| Formula | Space group | Case | Theory | Remark | Result |
|---|---|---|---|---|---|
| hydrolysis of the Si–C bond in Si(OH)3-CH2SiH3 (a cluster model of SiC or SiCO) by water in aqueous solution | - | 2 further explicit waters, in pure water, direct path with no adduct | DLPNO-CCSD(T)/CBS//B3LYP-D4 plus ωB97M-V/SMD solvation | this method missed its lab check; the change with temperature is unreliable | base-10 logarithm of the per-bond Eyring rate (s⁻¹) in neat water at 80 °C -18.6; base-10 logarithm of the per-bond Eyring rate (s⁻¹) in neat water at 160 °C -14.5 |
| cyclo[C(CH2CH3)CH2CH2CH2CH2]* → cyclo[C(CH2CH3)CH2CH2CH2CH]* + H* on Ni/Si-terminated NiSi(111) | - | - | rev-vdW-DF2 | - | C–H distance in the transition state, breaking bond 1.75 Å; magnitude of the imaginary vibrational wavenumber at the saddle point, slab kept rigid 985 cm-1; net Bader charge of the adsorbate at the transition state -0.75 e; zero-point energy correction to the forward activation energy -0.16 eV |
| CoSi | P213 | F on Si's site | RPBE | not checked against measurements; it's magnetic in only some functionals | formation energy relative to the most stable F site in the extreme Co-rich limit, where a native defect has zero formation energy 0.00 eV; formation energy relative to the most stable F site in the extreme Si-rich limit, where a native defect has zero formation energy 2.39 eV; formation energy relative to the most stable F site, at the midpoint of the chemical potential range 0.66 eV |
| amorphous InGaZnO4 (cooled at 270 K/ps) | - | O atom (bonded to 2 In and 1 Ga at 1.90 to 2.24 Å), defect-free, quenched sample 4 | LAK on r2SCAN geometries | such values missed their lab check; a learned potential made the glass | C_Q(¹⁷O) 4.53 MHz |
| AlCl4 on Al-terminated Al3Ta(110) | - | - | optB88-vdW//rev-vdW-DF2 | the same calculation in rev-vdW-DF2 missed its lab check | formation energy (reference species: Al(s), HCl(g), H2(g)) -7.09 eV |
| gaseous GeH2 | - | name: germylene | PBE0-D3(BJ)//ωB97X-D3(BJ) | not checked against measurements | IP_ad (cation is a complex of weakly interacting fragments) 8.80 eV; E(neutral) − E(anion) with both at the neutral equilibrium geometry 1.12 eV; electron affinity E(optimized neutral) − E(optimized anion) 1.16 eV; anion vertical electron detachment energy (VEDE) 1.14 eV |
| cyclo[CH2CH2CH2CH2CH2]/NbSi2(10-12) adsorption system (Si-terminated surface) | - | - | rev-vdW-DF2 | this method missed its lab check | E_ads (negative if bound) -0.43 eV; formation energy (reference species: CH4(g), H2(g)) 3.02 eV |
| tetragonal NbP | No. 109 | freestanding [100]-oriented nanowire, 1.21 nm in diameter,, 24 atoms per repeat, as Nb12P12 | RPBE on rescaled r2SCAN geometries | not checked against measurements | E − E_bulk per atom at 0 K 0.698 eV per atom; excess energy per unit nominal surface area at 0 K 2.09 J/m² |
| free-standing (001) slab of tetragonal (P42/nmc) HfO2 with 2 cation layers | - | indexed on a 3.6 × 3.6 × 5.2 Å cell, bare, held to its symmetry | r2SCAN+rVV10 | not checked against measurements; keeps its phase only while its symmetry is held | surface energy per unit area (mean of both faces) 1.6 J/m²; relative energy ΔE referenced to monoclinic P21/c bulk 1423.4 meV per cation; relative energy (vs. this slab's lowest-energy structure found) 9 meV per cation; absolute electrostatic potential energy difference between the vacuum regions on either side of the slab 0.00 eV |
| Si3N4 (amorphous, 4.3 F and 4.3 NH per nm² of surface) | - | reaction RuO4 → RuO4* (in which the surface's N-Si bond parts), 1.16 nm² cell | r2SCAN+rVV10 | one patch of a glass that a learned potential made; the slab has a lower form | QTAIM charge of the reacting N atom at the transition state -2.17 e; QTAIM charge of the reacting Si atom at the transition state 3.21 e; QTAIM charge of the reacting O atom at the transition state -0.95 e |
| hexagonal La2O3 | P-3m1 | vacancy of O next to a vacancy of O, charge -2, spin 1, on the O site with 6 La at a mean 2.73 Å and the O site with 4 La at a mean 2.39 Å, about Cs symmetry, nucleus: La with 5 O at 2.35 to 2.88 Å, 3.81 Å from the atom with the most spin, mean of 2 alike | r2SCAN on HSE06 geometries | - | integrated spin magnetization in the atom's Voronoi volume 0.167 electrons |
| monoclinic YAl3N4 | No. 8 | Si_Al center, an ordered alloy, on the 2a site with 4 N neighbours at a mean 1.96 Å | r2SCAN with HSE06 band edges | a charge may not be stable; the host's gap may be too narrow; this method missed its lab check | ε(-/+) − Ev 3.62 eV; Ec − ε(-/+) 0.09 eV |
| hydrogen interstitial defect in a-In-Ga-O, In/Ga = 1/2 | - | 180-atom sample no. 3, Fermi level at the conduction band minimum, against ½H2 | r²SCAN | a learned potential made the glass; not checked against measurements | defect formation energy at the lowest-energy site, q = +1 -0.88 eV; defect formation energy at the lowest-energy site (q = -1, only the hydride counted for q = -1) 0.85 eV; most-stable-site formation energy (charge -1, OH plus two adjacent trapped electrons) 0.69 eV |
| hexagonal TaN | No. 187 | Mo_i center | RPBE on r2SCAN geometries | not checked against measurements; a lower, disordered structure isn't counted | solution energy of Mo relative to bulk Mo 12.63 eV |
| polar orthorhombic HfO2 (space group 29) with cation-site Sr at 3.12% and compensating O vacancies on 1.56% of the O sublattice | - | clamped to the polar phase's (001) plane at +3% biaxial strain, in its own lowest orientation, one quasi-random Hf31SrO63 cell | r²SCAN | not checked against measurements | shortest pseudocubic lattice parameter 4.971 Å; length of the middle pseudocubic axis 5.186 Å; longest edge of the pseudocubic cell 5.417 Å |
| aqueous deprotonation reaction [VOCl2(H2O)3]⁺ → [VOCl2(OH)(H2O)2] + H⁺ | - | - | PBE0-D3(BJ)/SMD//B3LYP-D4 with 12 explicit outer waters | the same calculation in ωB97M-V/SMD missed its lab check; the method's mean absolute error on like measurements is 2.2 log units; a species may have a lower form | acidity constant pK_a at 25 °C -5.6 |